Comparing methods with experiment: density

Ca(H2PO2)2 (C2/c)
- calculated, r²SCAN+rVV10: 2.1 g/cm³
- calculated, DFT (r2SCAN): 2.01 g/cm³
- lab: 2.02 g/cm³ (monoclinic)

YAG (Y3Al5O12) (Ia-3d)
- calculated, SCAN: 4.58 g/cm³
- calculated, hybrid DFT (HSE06): 4.57 g/cm³
- calculated, DFT (PBEsol): 4.57 g/cm³
- calculated, DFT (r2SCAN): 4.55 g/cm³
- lab: 4.55 g/cm³ (YAG)

diaboleite (Pb2Cu(OH)4Cl2)
- calculated, r²SCAN+rVV10: 5.51 g/cm³
- calculated, r²SCAN+U+rVV10: 5.51 g/cm³
- calculated, DFT (PBEsol): 5.524 g/cm³
- calculated, DFT (r2SCAN): 5.392 g/cm³
- lab: 5.48 g/cm³ (diaboleite)
- lab: 5.41 g/cm³ (diaboleite, calculated from unit cell, X-ray)
- lab: 5.42 g/cm³ (diaboleite, single crystal, microbalance)

CuAl2-type Mn2B
- calculated, DFT (r2SCAN): 7.3 g/cm³
- lab: 7.2 g/cm³ (tetragonal, 298 K)
- lab: 7.19 g/cm³ (CuAl2 type, X-ray density, X-ray diffraction)
- lab: 7.18 g/cm³ (tetragonal, theoretical density from lattice)

cinnabar (HgS)
- calculated, DFT (r2SCAN): 7.62 g/cm³
- lab: 8.1 g/cm³ (cinnabar)
- lab: 8.17 g/cm³ (red, hexagonal, 298 K)
- lab: 8.09 g/cm³ (cinnabar)
- lab: 8.187 g/cm³ (α (cinnabar))

U6Ni (I4/mcm)
- calculated, DFT (r2SCAN): 18.4 g/cm³
- calculated, DFT (PBE): 18.1 g/cm³
- lab: 17.6 g/cm³
- lab: 17.8 g/cm³ (theoretical density)

Se (P3121)
- calculated, DFT (PBEsol): 5.451 g/cm³
- calculated, PBE+D3(BJ): 5.367 g/cm³
- calculated, rev-vdW-DF2: 5.066 g/cm³
- lab: 4.81 g/cm³ (gray (metallic), hexagonal, 293 K)

K2RuCl6 (Fm-3m)
- calculated, DFT (PBE): 2.64 g/cm³
- lab: 2.782 g/cm³

InF3 (R-3c)
- calculated, DFT (r2SCAN): 4.83 g/cm³
- calculated, r²SCAN+rVV10: 5.11 g/cm³
- calculated, rev-vdW-DF2: 4.87 g/cm³
- calculated, DFT (PBE): 4.355 g/cm³
- calculated, DFT (PBEsol): 4.684 g/cm³
- calculated, PBE0: 4.34 g/cm³
- calculated, r²SCAN+U+rVV10: 5.11 g/cm³
- calculated, hybrid DFT (HSE06): 4.33 g/cm³
- lab: 4.39 g/cm³ (hexagonal, 298 K)
- lab: 4.4 g/cm³

β-Ba(OH)2
- calculated, DFT (r2SCAN): 4.58 g/cm³
- calculated, r²SCAN+rVV10: 4.68 g/cm³
- lab: 4.495 g/cm³ (monoclinic)

TlDySe2 (R-3m)
- calculated, hybrid DFT (HSE06): 7.48 g/cm³
- calculated, r²SCANh: 7.53 g/cm³
- calculated, DFT (PBEsol): 7.875 g/cm³
- calculated, HSE06+D3: 7.96 g/cm³
- calculated, r²SCAN+rVV10: 7.68 g/cm³
- calculated, DFT (r2SCAN): 7.51 g/cm³
- lab: 7.44 g/cm³ (α-NaFeO2 type, X-ray)

RbAuO2 (Cmcm)
- calculated, DFT (r2SCAN): 6.03 g/cm³
- calculated, hybrid DFT (HSE06): 5.9 g/cm³
- calculated, r²SCANh: 6.08 g/cm³
- calculated, DFT (PBEsol): 6.059 g/cm³
- calculated, r²SCAN+rVV10: 6.34 g/cm³
- calculated, DFT (PBE): 5.65 g/cm³
- lab: 6.2 g/cm³ (KCuO2 type, X-ray diffraction)

uvarovite (Ca3Cr2Si3O12)
- calculated, r²SCAN+U: 3.84 g/cm³
- calculated, DFT (r2SCAN): 3.85 g/cm³
- lab: 3.9 g/cm³ (uvarovite, 298 K)

Pb2MnTeO6 (Fm-3m)
- calculated, r²SCAN+U: 8.66 g/cm³
- calculated, DFT (r2SCAN): 8.72 g/cm³
- lab: 8.643 g/cm³ (cubic, single crystal, X-ray density)

alpha-quartz SiO2 (P3121)
- calculated, DFT (PBEsol): 2.579 g/cm³
- calculated, DFT (PBE): 2.486 g/cm³
- calculated, DFT (r2SCAN): 2.63 g/cm³
- calculated, r²SCAN+U: 2.63 g/cm³
- lab: 2.65 g/cm³ (α-quartz (low quartz))

RbCaF3 (Pm-3m)
- calculated, DFT (PBE): 3.29 g/cm³
- calculated, r²SCAN0: 3.47 g/cm³
- calculated, DFT (r2SCAN): 3.44 g/cm³
- calculated, r²SCAN+rVV10: 3.5 g/cm³
- calculated, hybrid DFT (HSE06): 3.37 g/cm³
- lab: 3.429 g/cm³ (cubic perovskite, 298 K, X-ray density)